Task: estimate the r2SCAN with half a core hole result for an O atom (of a hydroxyl; neighbours Zn at 1.94 Å (which has 4 O), Zn at 2.05 Å (4 O), Zn at 2.07 Å (4 O); H at 1.003 Å; 1.0 Å from the defect) at interstitial H (charge +1; as a hydroxyl; nearest metals Zn at 2.4 Å, Zn at 2.4 Å, Zn at 2.6 Å, Zn at 2.8 Å and Zn at 2.8 Å) in amorphous GaZnO_x (Ga/Zn = 1/5) (1 eV broadening, energy scale calibrated to ZnO's measured peak) (remark: not checked against measurements; a learned potential made the glass; includes a lasting rearrangement of the glass).
Answer: O K-edge peak absorption cross section (single peak) 1.59 Mb

Q: What does r2SCAN with a full core hole give for an O atom (neighbours Ga at 1.84 Å (which has 4 O), Ga at 1.87 Å (5 O), Ga at 1.91 Å (4 O)) in amorphous InGaO_x (In/Ga = 1/2) (defect-free, quenched sample 8, 1 eV broadening, energy scale calibrated to ZnO's measured peak) (remark: not checked against measurements; a learned potential made the glass)?
A: The O K-edge peak absorption cross section (single peak) is 1.59 Mb.

Q: What does r2SCAN with a full core hole give for an O atom (neighbours Ga at 1.84 Å (which has 4 O), Ga at 2.08 Å (5 O), Ga at 2.18 Å (5 O), In at 2.23 Å (6 O)) in amorphous InGaO_x (In/Ga = 1/1) (defect-free, quenched sample 8, 1 eV broadening, energy scale calibrated to ZnO's measured peak) (remark: not checked against measurements; a learned potential made the glass)?
A: The O K-edge absorption cross section at the 1st of 2 peaks is 1.07 Mb and the X-ray absorption cross-section σ at the 2nd of 2 O K-edge peaks is 1.01 Mb.

Q: What does r2SCAN with a full core hole give for an O atom (neighbours In at 2.04 Å (which has 6 O), In at 2.05 Å (5 O), In at 2.11 Å (5 O)) in amorphous InZnO_x (In/Zn = 2/1) (defect-free, quenched sample 8, 1 eV broadening, energy scale calibrated to ZnO's measured peak) (remark: not checked against measurements; a learned potential made the glass)?
A: The O K-edge absorption cross section at the 1st of 2 peaks is 0.76 Mb and the X-ray absorption cross-section σ at the 2nd of 2 O K-edge peaks is 0.99 Mb.

Task: estimate the r2SCAN with half a core hole result for an O atom (neighbours Ga at 1.74 Å (which has 3 O), Zn at 1.95 Å (4 O), Zn at 2.00 Å (4 O); 3.03 Å from the defect) at an O vacancy (charge +2; the missing O was bonded to 1 In, 1 Ga and 1 Zn; nearest metals Zn at 2.2 Å, Ga at 2.5 Å, In at 2.7 Å, Ga at 3.2 Å and In at 3.4 Å) in amorphous InGaZnO₄ cooled from the melt at 3 K/ps (1 eV broadening, energy scale calibrated to ZnO's measured peak) (remark: not checked against measurements; a learned potential made the glass).
Answer: O K-edge absorption cross section at the 1st of 4 peaks 0.87 Mb, X-ray absorption cross-section σ at the 2nd of 4 O K-edge peaks 0.86 Mb, O K-edge XAS peak height (absolute cross section, 3rd of 4 peaks) 1.00 Mb and σ_peak (O K-edge, peak 4 of 4) 0.66 Mb

Q: What does r2SCAN with a full core hole give for an O atom (neighbours Ga at 1.83 Å (which has 4 O), Zn at 1.93 Å (4 O), Zn at 1.94 Å (4 O)) in amorphous In-Ga-Zn oxide (In:Ga:Zn = 1:1:4) (defect-free, quenched sample 5, 1 eV broadening, energy scale calibrated to ZnO's measured peak) (remark: not checked against measurements; a learned potential made the glass)?
A: The O K-edge absorption cross section at the 1st of 3 peaks is 1.10 Mb, the X-ray absorption cross-section σ at the 2nd of 3 O K-edge peaks is 0.58 Mb and the O K-edge XAS peak height (absolute cross section, 3rd of 3 peaks) is 0.47 Mb.

Task: estimate the r2SCAN with half a core hole result for an O atom (neighbours Ga at 1.81 Å (which has 4 O), In at 2.10 Å (5 O), In at 2.18 Å (5 O), In at 2.61 Å (6 O)) in amorphous multicomponent oxide with In, Ga and Zn cations in a mole ratio of 3:2:1 (defect-free, quenched sample 1, 1 eV broadening, energy scale calibrated to ZnO's measured peak) (remark: not checked against measurements; a learned potential made the glass).
Answer: O K-edge absorption cross section at the 1st of 4 peaks 1.12 Mb, X-ray absorption cross-section σ at the 2nd of 4 O K-edge peaks 0.89 Mb, O K-edge XAS peak height (absolute cross section, 3rd of 4 peaks) 0.74 Mb and σ_peak (O K-edge, peak 4 of 4) 0.61 Mb

Q: What does r2SCAN with half a core hole give for an O atom (neighbours In at 2.14 Å (which has 6 O), In at 2.16 Å (6 O), In at 2.17 Å (5 O), In at 2.21 Å (5 O); 3.04 Å from the defect) at an O vacancy (charge 0; the missing O was bonded to 3 In; nearest metals In at 2.3 Å, In at 2.3 Å, In at 2.4 Å, In at 2.8 Å and In at 3.2 Å) in amorphous In-Zn oxide (In:Zn = 5:1) (1 eV broadening, energy scale calibrated to ZnO's measured peak) (remark: not checked against measurements; a learned potential made the glass)?
A: The O K-edge absorption cross section at the 1st of 3 peaks is 1.21 Mb, the X-ray absorption cross-section σ at the 2nd of 3 O K-edge peaks is 0.78 Mb and the O K-edge XAS peak height (absolute cross section, 3rd of 3 peaks) is 0.75 Mb.

Task: estimate the r2SCAN with a full core hole result for an O atom (neighbours Zn at 1.93 Å (which has 4 O), Zn at 1.96 Å (4 O), In at 2.16 Å (6 O), Zn at 2.28 Å (5 O); 3.98 Å from the defect) at an O vacancy (charge 0; the missing O was bonded to 1 In and 3 Zn; nearest metals Zn at 1.5 Å, Zn at 1.7 Å, Zn at 1.8 Å, In at 2.8 Å and In at 2.9 Å) in amorphous InZnO_x (In/Zn = 1/2) (1 eV broadening, energy scale calibrated to ZnO's measured peak) (remark: not checked against measurements; a learned potential made the glass).
Answer: O K-edge peak absorption cross section (single peak) 1.00 Mb

Q: What does LAK with a full core hole on r2SCAN geometries give for an O atom (neighbours Ga at 1.83 Å (which has 4 O), Ga at 1.93 Å (5 O), In at 2.30 Å (5 O), In at 2.58 Å (7 O)) in amorphous multicomponent oxide with In, Ga and Zn cations in a mole ratio of 2:1:2 (defect-free, quenched sample 5, 1 eV broadening, energy scale calibrated to ZnO's measured peak) (remark: not checked against measurements; a learned potential made the glass)?
A: The O K-edge absorption cross section at the 1st of 3 peaks is 1.14 Mb, the X-ray absorption cross-section σ at the 2nd of 3 O K-edge peaks is 0.70 Mb and the O K-edge XAS peak height (absolute cross section, 3rd of 3 peaks) is 0.65 Mb.

Task: estimate the r2SCAN with half a core hole result for an O atom (neighbours Zn at 1.90 Å (which has 4 O), Zn at 1.93 Å (4 O), In at 2.11 Å (6 O)) in amorphous In-Ga-Zn oxide (In:Ga:Zn = 2:1:3) (defect-free, quenched sample 4, 1 eV broadening, energy scale calibrated to ZnO's measured peak) (remark: not checked against measurements; a learned potential made the glass).
Answer: O K-edge absorption cross section at the 1st of 3 peaks 0.85 Mb, X-ray absorption cross-section σ at the 2nd of 3 O K-edge peaks 1.08 Mb and O K-edge XAS peak height (absolute cross section, 3rd of 3 peaks) 0.41 Mb

Q: What does r2SCAN with a full core hole give for an O atom (neighbours Ga at 1.87 Å (which has 4 O), Ga at 1.90 Å (5 O), Zn at 2.00 Å (4 O)) in amorphous multicomponent oxide with In, Ga and Zn cations in a mole ratio of 1:4:1 (defect-free, quenched sample 4, 1 eV broadening, energy scale calibrated to ZnO's measured peak) (remark: not checked against measurements; a learned potential made the glass)?
A: The O K-edge absorption cross section at the 1st of 3 peaks is 1.15 Mb, the X-ray absorption cross-section σ at the 2nd of 3 O K-edge peaks is 1.03 Mb and the O K-edge XAS peak height (absolute cross section, 3rd of 3 peaks) is 0.38 Mb.

Task: estimate the r2SCAN with a full core hole result for an O atom (neighbours Zn at 1.87 Å (which has 4 O), Zn at 1.95 Å (4 O), In at 2.03 Å (5 O)) in amorphous InZnO_x (In/Zn = 1/1) (defect-free, quenched sample 5, 1 eV broadening, energy scale calibrated to ZnO's measured peak) (remark: not checked against measurements; a learned potential made the glass).
Answer: O K-edge absorption cross section at the 1st of 4 peaks 0.84 Mb, X-ray absorption cross-section σ at the 2nd of 4 O K-edge peaks 0.66 Mb, O K-edge XAS peak height (absolute cross section, 3rd of 4 peaks) 0.58 Mb and σ_peak (O K-edge, peak 4 of 4) 0.43 Mb

Q: What does LAK with a full core hole on r2SCAN geometries give for an O atom (of a hydroxyl; neighbours Ga at 1.85 Å (which has 4 O), In at 2.16 Å (5 O); H at 0.990 Å; 0.99 Å from the defect) at interstitial H (charge +1; as a hydroxyl; nearest metals Ga at 2.4 Å, Ga at 2.6 Å, In at 2.8 Å, Zn at 3.1 Å and In at 3.3 Å) in amorphous multicomponent oxide with In, Ga and Zn cations in a mole ratio of 1:1:2 (1 eV broadening, energy scale calibrated to ZnO's measured peak) (remark: not checked against measurements; a learned potential made the glass)?
A: The O K-edge absorption cross section at the 1st of 2 peaks is 0.87 Mb and the X-ray absorption cross-section σ at the 2nd of 2 O K-edge peaks is 1.15 Mb.

Q: What does r2SCAN with half a core hole give for an O atom (neighbours Zn at 1.96 Å (which has 4 O), Zn at 2.00 Å (5 O), In at 2.16 Å (6 O), In at 2.18 Å (6 O)) in amorphous In-Zn oxide (In:Zn = 1:5) (defect-free, quenched sample 1, 1 eV broadening, energy scale calibrated to ZnO's measured peak) (remark: not checked against measurements; a learned potential made the glass)?
A: The O K-edge absorption cross section at the 1st of 2 peaks is 0.80 Mb and the X-ray absorption cross-section σ at the 2nd of 2 O K-edge peaks is 1.08 Mb.

Q: What does r2SCAN with a full core hole give for an O atom (neighbours Ga at 1.82 Å (which has 4 O), Ga at 1.89 Å (5 O), Ga at 2.00 Å (5 O)) in amorphous GaZnO_x (Ga/Zn = 2/1) (defect-free, quenched sample 8, 1 eV broadening, energy scale calibrated to ZnO's measured peak) (remark: not checked against measurements; a learned potential made the glass)?
A: The O K-edge absorption cross section at the 1st of 3 peaks is 1.00 Mb, the X-ray absorption cross-section σ at the 2nd of 3 O K-edge peaks is 0.72 Mb and the O K-edge XAS peak height (absolute cross section, 3rd of 3 peaks) is 0.86 Mb.